Computed values

1. tetragonal ScSbO4 (I-4), F-on-O substitution (F_{O}), 6.25% F doping: DFT (PBEsol) lattice parameter a 6.047 Å, lattice parameter c 8.802 Å, average distance from the impurity site to the 2 nearest atoms 2.157 Å, volume change per atom 1.140 %
2. Mg4Ge4SN7 (P1), middle pair: DFT (PBEsol) lattice parameter a 7.842 Å, lattice parameter b 7.841 Å, lattice parameter c 8.598 Å, minimum distance between the two sulfur atoms 4.683 Å
3. tetragonal vanadium(IV) sulfide (P4_2/mnm): DFT (PBEsol) lattice parameter a 5.659 Å, lattice parameter c 3.125 Å, ρ 3.818 g/cc, mean nearest-neighbour (NN) spacing 2.273 Å, minimum interatomic distance 2.273 Å
4. Sc2InGaN4 (I4/mmm), Ti substituting for Ga, 1 in 4: DFT (PBE) lattice parameter a 4.556 Å, lattice parameter c 8.960 Å, average distance from the impurity site to the 6 nearest atoms 2.149 Å, volume change per atom 1.030 %
5. Sc2BiO4Br, (101) film, about 7 Å thick (on the ordered crystal's own axes): DFT (PBEsol) lattice parameter a 3.887 Å, lattice parameter b 10.28 Å, mean nearest-neighbour (NN) spacing 2.092 Å, z_max − z_min of the atomic positions 6.292 Å
6. orthorhombic Ti3NbC2 (Imm2): DFT (r2SCAN) lattice parameter a 6.105 Å, lattice parameter b 6.130 Å, lattice parameter c 8.658 Å
7. Zr3N2 (R-3c): DFT (PBEsol) lattice parameter a 5.597 Å, lattice parameter c 15.59 Å, ρ 7.108 g/cc, mean nearest-neighbour (NN) spacing 2.247 Å, minimum interatomic distance 2.247 Å
8. monoclinic Ni3RuPt2 (C2/m), Cu-on-Ni substitution (Cu_{Ni}) (site 1 of 2), 16.7% Cu doping: DFT (PBEsol) lattice parameter a 4.608 Å, lattice parameter b 7.966 Å, lattice parameter c 4.427 Å, average distance from the impurity site to the 12 nearest atoms 2.631 Å, volume change per atom 0.418 %